Calculated properties

We ran r²SCAN on the (01-12) B1 Cs3 I6 surface (#143) (remark: perhaps lowered by a distortion) and found that its specific surface energy is 0.09 J/m2. When S1 Sb2 Tl2 (#166) is calculated with r2SCAN+rVV10, the net magnetization is 0.00 μB per atom. When Cu1 Fe1 O5 Y2 (#62) is calculated with r2SCAN+U, the average volume per atom is 13.8 Å^3/atom. We ran r²SCAN on Pt1 Se2 Sr1 (#14) and found that its average volume per atom is 26.0 Å^3/atom. When Hf1 O4 W1 (#14) is calculated with r²SCAN, the crystal density is 10.44 g cm⁻³, the E_hull (compound itself excluded from the hull) is 39 meV/atom and the cohesive energy is 7.20 eV/atom. We ran r²SCAN on Nb1 O6 Sr1 W1 (#31) and found that its crystal density is 6.48 g cm⁻³, its E_hull (compound itself excluded from the hull) is 37 meV/atom, its cohesive energy is 6.54 eV/atom and its total density of states (TDOS) at EF is 0.16 per eV per atom. We ran r²SCAN on As2 Fe4 Hf1 (#136) and found that its average volume per atom is 13.9 Å^3/atom. When α-plumbous oxide (#129) is calculated with r2SCAN+rVV10, the net magnetization is 0.00 μB per atom. We ran r2SCAN+U on C2 Li2 Mn1 O8 (#2) and found that its crystal density is 2.82 g cm⁻³ and its E_hull (compound itself excluded from the hull) is 94 meV/atom. When Mo7 Si3 (#10) is calculated with r²SCAN, the crystal density is 8.56 g cm⁻³, the E_hull (compound itself excluded from the hull) is 181 meV/atom, the cohesive energy is 5.52 eV/atom and the total density of states (TDOS) at EF is 0.54 per eV per atom. We ran r²SCAN on the (211) Mn1 Mo3 surface (#225) and found that its work function Φ is 4.08 eV. When beta-trilithium vanadate is calculated with r²SCAN, the ΔHf is -2.53 eV/atom. When B28 C3 (#1) is calculated with HSE06, the calculated energy band gap is 2.31 eV. We ran r²SCAN on Be2 H6 Mg1 (#14) and found that its total releasable H2 content by weight is 12.50 %. When RbTlI4 (Pnna) is calculated with HSE06, the calculated direct band gap is 2.35 eV, the crystal density is 4.32 g cm⁻³ and the E_hull (compound itself excluded from the hull) is -4 meV/atom. When the (110) surface of CrTiMoO6 (P42nm) is calculated with r²SCAN, the specific surface energy is 0.79 J/m2. We ran r²SCAN on Cu1 Mo1 Ni2 (#59) (remark: the magnetic order is undecided) and found that its net magnetization is 0.12 μB per atom. When Cu5Si2 (C2/m) is calculated with PET-MAD, harmonic, on a structure that the potential relaxed and DFT didn't, the MLIP-predicted lowest ω_opt(Γ) (< 0 if imaginary) is 90 1/cm, the maximum phonon frequency at Γ from a machine-learned interatomic potential (no NAC) is 352 1/cm, the phonon ω_min over cell-doubling q (ML potential, < 0 if imaginary) is 66 1/cm, the imaginary soft-mode frequency from an ML potential (most negative value, 0 if none) is 0 1/cm, the highest phonon frequency from a machine-learned interatomic potential is 353 1/cm and the first moment of the normalised phonon DOS from a machine-learned potential is 193 1/cm. When Mo1 O6 Tl2 (#14) is calculated with r²SCAN, the net magnetization is 0.00 μB per atom. We ran r2SCAN+rVV10 on Ag1 Bi1 Se1 Te1 (#216) and found that its crystal density is 8.14 g cm⁻³, its E_hull (compound itself excluded from the hull) is 30 meV/atom and its cohesive energy is 2.97 eV/atom. When YPO4 (P-4m2) is calculated with r²SCAN, the ε_elec from r2SCAN is 2.55. When Mn7F12 (R-3) is calculated with HSE06, the average volume per atom is 15.0 Å^3/atom. When Zn3AlCrN4 (P3m1) is calculated with r²SCAN, the average volume per atom is 10.7 Å^3/atom. When Pb1 Se3 Sn1 (#11) is calculated with r2SCAN+rVV10, the crystal density is 6.37 g cm⁻³, the E_hull (compound itself excluded from the hull) is 60 meV/atom and the cohesive energy is 3.41 eV/atom.